amorphous HfO₂ with 6.7 OH/nm², reaction O-H* + HfCl4 → O-HfCl3* + HCl at a full inhibitor layer of benzoic acid (bound by PhCOOH + OH* → C7H5O2* + H2O; 5.0 per nm²), less one molecule per cell,, 1.19 nm² cell
functional: rev-vdW-DF2//r2SCAN+rVV10
remark: not checked against measurements; a higher saddle may lie on the way; a surface atom is drawn up, over an unknown barrier; an unconfirmed saddle; one patch of a glass that a learned potential made; the inhibitors move aside, over an unknown barrier
TS energy relative to separated reactants: 0.51 eV
energy barrier with respect to the adsorbed state: 0.91 eV
transition-state energy difference between the inhibited and uninhibited surfaces (inhibited − uninhibited, each at its best site): 1.82 eV

amorphous Si₃N₄ with 4.3×10¹⁴ cm⁻² NH₂ and 4.3×10¹⁴ cm⁻² NH, reaction N-[C6H12BO2]* + HfCl4 → N-HfCl3* + [C6H12BO2]Cl at a full inhibitor layer of pinacolborane (bound by HBpin + H* → BC6H12O2* + H2; 1.7 per nm²), less one molecule per cell,, 1.16 nm² cell, gas at 10 Pa
functional: transition-state theory on optB88-vdW//r2SCAN+rVV10
remark: not checked against measurements; its edge-sharing tetrahedra may be unusually reactive; one patch of a glass that a learned potential made; the slab has a lower form; with estimated vibrations
log k (base 10, k in s⁻¹) for the surface reaction from the adsorbed state at 250 °C: -9.8